{"formula": "bare CoSi₂(111) slab whose topmost trilayer is Si–Co–Si", "case": "C atom (bonded to 3 H and N; C-N 1.44 Å) of intact adsorbed Al(NMe2)3, coverage 0.91 per nm²", "xc": "r2SCAN on r2SCAN+rVV10 geometries", "Bader charge of C (ground state) [e]": 0.40}
{"formula": "α-cristobalite SiO₂ (101) with silanol number αOH = 4.9 nm⁻² (single silanols)", "case": "N atom (in a molecule with no bond to the surface; bonded to 2 H and Si; accepting an H bond from O, donating an H bond to O) of intact adsorbed SiMe3(NH2), coverage 0.61 per nm²", "xc": "r2SCAN ΔSCF on r2SCAN+rVV10 geometries", "remark": "not checked against measurements", "core-level N 1s binding-energy shift (relative to N bonded to 2 H and Si in gaseous SiMe3(NH2)) [eV]": 0.27, "initial-state part of the N 1s shift (relative to N bonded to 2 H and Si in gaseous SiMe3(NH2)) [eV]": 1.15, "final-state (screening) part of the N 1s shift (relative to N bonded to 2 H and Si in gaseous SiMe3(NH2)) [eV]": -0.88}
{"formula": "Nb adatom on a freestanding 2H-WS₂ monolayer", "xc": "HSE06", "remark": "the same atoms are lower as another defect; such sites, shapes and spins missed their lab check", "net spin moment (charge +2) [μB]": 3, "distance from the Nb atom to its nearest neighbour, S (charge +2) [Å]": 2.48, "height of the Nb atom above the sheet's outer atomic plane (charge +2) [Å]": 1.66, "Bader charge of the Nb atom (charge +2) [e]": 1.33, "net spin moment (charge +1) [μB]": 4, "distance from the Nb atom to its nearest neighbour, S (charge +1) [Å]": 2.46}
{"formula": "monoclinic zirconium(IV) oxide", "case": "carbon-magnesium pair (CO–MgZr), charge -1, spin 1/2, on the O site with 3 Zr at a mean 2.09 Å, about C1 symmetry", "xc": "PBEsol on HSE06 geometries", "remark": "this charge is never the stable one", "net spin on all the C atoms [electrons]": 0.55, "net spin on all the Mg atoms [electrons]": 0.00, "net spin on all the O atoms [electrons]": 0.26, "net spin on all the Zr atoms [electrons]": 0.19}